First-principles data

orthorhombic nickel carbide (Ni$_{2}$C) (Pnnm) was studied in DFT-PBEsol, where its volumetric mass density equals 7.768 g/cm^3, its average nearest-neighbor distance equals 1.898 Å, its length of lattice vector a equals 4.085 Å, its lattice parameter b equals 4.681 Å, its unit-cell parameter c equals 2.893 Å and its mean distance between the nickel site and the 3 closest atoms equals 1.898 Å.
tetragonal MgK$_{2}$Cl$_{2}$I$_{2}$ (I4/mmm) (at 1 gigapascals) was studied in DFT (r2SCAN), where its strong-absorption onset (α = 10 μm⁻¹) equals 5.783 eV, its reflectivity R(λ = 589 nm) equals 8.839 %, its refractive index n (λ = 589 nm) equals 1.846, its imaginary part of the refractive index at 589 nm equals 0.000, its refractive index n (λ = 193 nm) equals 2.751 and its imaginary part of the refractive index at 193 nm equals 0.434.
LaPtAu2 (C2/c) (at 3 GPa) was studied in AM05, where its V/N equals 20.5 A^3/atom.
orthorhombic Co-Pd compound CoPd$_{2}$ (Cmcm) (90° spiral spin structure) was studied in DFT-PBEsol, where its N(E) within ~0.4 eV of E$_{F}$ equals 1.589 states/eV per atom, its maximum site-projected spin moment equals 1.954 μB and its energy relative to the state initialized with parallel spins equals 190.0 meV per Co atom.
Within mTASK, rhombohedral GeBr$_{3}$ (R$\bar{3}$) (same cell size and shape as GeI$_{3}$) (remark: doubtful) is found to have a directionally averaged hole effective mass (harmonic mean) of 3.061 m0.
monoclinic Pd-Pt compound Pd$_{6}$Pt (C2/m) was studied in GFN1-xTB (tight binding), where its V/N equals 16.0 A^3/atom.
Within r2SCAN+rVV10, hexagonal Y-Ru-Zn compound YRu$_{2}$Zn$_{3}$ (P6/mmm) is found to have a heat of formation of -0.23 eV per atom.
Measurements on Ni3Sn (LT, P63/mmc) find a formation enthalpy of -93.8 kJ/mol (298 K). Within DFT-PBEsol, orthorhombic Ni-Sn compound Ni$_{3}$Sn (Pmmn) is found to have a heat of formation of -0.23 eV per atom.
hexagonal Ca-Sc-Au compound CaScAu (P$\bar{6}$2m) was studied in hybrid DFT (HSE06), where its N(E) within ~0.2 eV of E$_{F}$ equals 0.673 states/eV per atom.
CsCdGaP2 (C2/m) was studied in PET-MAD-S 1.6 (machine-learned potential), where its V/N equals 28.3 A^3/atom.
Within DFT (r2SCAN), CsBiTe2 (R3m) (remark: without LO-TO splitting) is found to have a top zone-centre optical mode of 126 cm-1.
Within DFT-PBEsol, chalcopyrite GaAgS$_{2}$ (biaxial ε$_{∥}$ = -1.6%, (100) plane) is found to have an effective mass of electrons of 0.14 m0.
Within DFT (r2SCAN), Y4Co2InGa3 (Cm) is found to have a V/N of 21.0 A^3/atom.
Within DFT-PBEsol, tetragonal Ti$_{2}$Sr$_{2}$Sb$_{2}$OF$_{2}$ (I4/mmm) (biaxial ε$_{∥}$ = +2%, (001) plane) is found to have a V/N of 19.4 A^3/atom.
Within DFT (r2SCAN), Ir8Si (I4/mmm) is found to have a bulk elastic modulus of 346 GPa.
monoclinic TaWSiGe$_{3}$ (C2) was studied in DFT (r2SCAN), where its V/N equals 15.4 A^3/atom.